Computed values

When copper incorporated on the boron sublattice in zinc-blende boron nitride (charge +1, spin 3/2, about Td symmetry, nucleus: B with 4 N at 1.54 to 1.57 Å, 2.61 Å from the atom with the most spin, mean of 12 alike) is calculated with PBEsol on HSE06 geometries, the isotropic ¹¹B hyperfine coupling a is -2.42 MHz, the axial ¹¹B hyperfine coupling b (A∥ = a + 2b) is 0.85 MHz and the net spin on the atom (in its Voronoi cell) is 0.006 electrons.